Calculated properties

CF4 adsorbed on AlN(0001), with NH2 on three in four of the top Al atoms and NH3 on the rest (coverage 1.00 per nm², intact) was studied in r²SCAN+rVV10 (remark: the slab has an unscreened polarization field), where its shortest non-bonded adsorbate F to surface H distance equals 2.54 angstrom and its largest change in carbon-fluorine bond length on adsorption equals -0.002 angstrom.

CH₃F on β-Si₃N₄(0001) with surface coverages of 6.0 NH₂/nm² and 6.0 NH/nm² (molecular adsorbate, areal density 0.67 nm⁻²) was studied in r²SCAN+rVV10, where its shortest non-bonded adsorbate F to surface H distance equals 2.59 angstrom, its largest change in carbon-fluorine bond length on adsorption equals 0.010 angstrom and its largest change in carbon-hydrogen bond length on adsorption equals -0.002 angstrom.

Within r²SCAN+rVV10, CH₂F₂ adsorbed on hydroxylated α-Al₂O₃(0001) with 15.3 × 10¹⁴ bridging OH per cm² (molecular adsorbate, areal density 0.73 nm⁻²) is found to have a shortest non-bonded adsorbate F to surface H distance of 2.21 angstrom, a largest change in carbon-fluorine bond length on adsorption of 0.016 angstrom and a largest change in carbon-hydrogen bond length on adsorption of -0.003 angstrom.

Within r²SCAN+rVV10, hexafluorobutadiene adsorbed on α-cristobalite SiO2(101) with 2.4 OSiMe3 and 2.4 OH per nm² (coverage 0.61 per nm², intact) (remark: one of several forms of this termination; at best metastable, as a reacted form is lower in r2SCAN+rVV10) is found to have a shortest non-bonded adsorbate F to surface H distance of 2.38 angstrom.

Within r²SCAN+rVV10, adsorbed WF₆ on 4H-SiC(0001):OH with every surface Si site bearing one OH (molecular adsorbate, areal density 1.02 nm⁻²) (remark: an idealized termination) is found to have a shortest non-bonded adsorbate F to surface H distance of 2.22 angstrom and a largest change in tungsten-fluorine bond length on adsorption of 0.003 angstrom.